Calculated properties

## triclinic YRu4As10P2 [P1, #1]
SevenNet-l3i5 (machine-learned potential) results
V/N: 18.0 Å³ per atom

## monoclinic NbV6Mo2 [C2/m, #12], (001) surface plane, 8.7 Å film
HISS results
remark: doubtful: it includes the strain energy of another functional's geometry
specific surface energy: 2.88 J m-2